Simulation summary

Ca4AgAuN2 (Amm2), 1/1 superlattice
functional: DFT-r2SCAN
formation energy: -0.83 eV per atom

PdPtZn2O4 (R-3m), 2 + 2 superlattice
functional: DFT-r2SCAN
formation energy: -0.93 eV per atom

Sr2Fe2BiAsN (Cm), 1 + 1 superlattice
functional: DFT-PBEsol
remark: not the ground state; doubtful
formation energy: -0.58 eV per atom

Cu6TiIn (Pmm2), 1/1 superlattice
functional: TM
remark: doubtful: it includes the strain energy of another functional's geometry
formation energy: -0.01 eV per atom

Sr4CaCdN2Bi2 (P4/mmm), 1/1 superlattice
functional: PET-MAD-S 1.6 (machine-learned potential)
formation energy: -0.97 eV per atom

Ir2SnGe (P-6m2), 1 + 1 superlattice
functional: DFT (LDA)
remark: doubtful: it includes the strain energy of another functional's geometry
formation energy: -0.09 eV per atom

CdNiSn2N4 (I-4), 1/1 superlattice
functional: SevenNet-l3i5 (machine-learned potential)
formation energy: 0.33 eV per atom

Y2NiRh (Pmmn), 2 + 2 superlattice
functional: DFT-HSE06
formation energy: -0.65 eV per atom